Simulation summary

DFT (r2SCAN) run on amorphous InGaZnO4 quenched at 3 K/ps, Ga atom (bonded to 4 O; 3.42 Å from the defect) at an O vacancy holding one H (charge +1; as H on metal; the missing O was bonded to 2 In, 1 Ga and 1 Zn; nearest metals In at 2.1 Å, Zn at 2.2 Å, Ga at 2.2 Å, In at 2.8 Å and Ga at 3.3 Å) (remark: not checked against measurements; a learned potential made the glass; includes a lasting rearrangement of the glass; without the cell's charged background, about 0.2 eV higher per unit of positive charge; with the core hole its sign may differ) finished: initial-state ΔBE(Ga 1s) vs. the Ga mean in the defect-free film = 0.13 eV, defect-induced initial-state shift in the Ga 1s binding energy of the same atom = 0.03 eV